| compound | case | theory | remark | result |
|---|---|---|---|---|
| P on Si's site with added H near the interface of SiO2 on Si(001) | 3.7 Å into the Si from interface 1 | HSE06 | one site in one model; a metastable level; its depth differs with its charge; this method missed its lab check | trap energy ET − EV for the +2/+1 transition, referenced to the Si valence band 0.22 eV; trap energy ET − EV for the +1/0 transition, referenced to the Si valence band 0.19 eV |
| Si(110)/SiO2/HfO2 system | Si dangling bond (backed by three Si, a centre of the Pb family) near the interface, interface 1 (SiO2 on the upper Si(110) face), 0.8 Å into the Si | TASK | one site in one model; one charge is only metastable; the same calculation in HSE06 failed its lab check | trap energy ET − EV for the +1/0 transition, referenced to the Si valence band -0.08 eV |
| near-interface H interstitial in Si3N4/Si(001) | site in a-Si3N4 at 1.3 Å from interface no. 2, bound to 1 N in the +1 state and to 1 Si in the -1 state | HSE06 | one site in one model; one charge is only metastable; a lower state of another sort isn't counted; the defect moves or rebonds away from this site; its depth differs with its charge; this method missed its lab check | trap energy ET − EV for the 0/-1 transition, referenced to the Si valence band -0.11 eV; EC − Et (0/-1, Si) 1.23 eV; (0/-1) charge transition level above the VBM of amorphous Si3N4 1.36 eV; E_CBM(a-Si3N4) − ε(0/-1) 3.09 eV |
| near-interface H interstitial in Si4O5N2/Si(001) | 2.5 Å from interface 2 into the Si, q = +1: bonded to 2 Si, q = -1: bonded to 1 Si | TASK | one site in one model; its depth differs with its charge; the same calculation in HSE06 missed its lab check | trap energy ET − EV for the +1/-1 transition, referenced to the Si valence band 0.44 eV |